Simulation summary

When cubic Hf2Os3IrZn2 in Pn-3m is calculated with r²SCAN, the magnetization M is 0.0 μB/atom.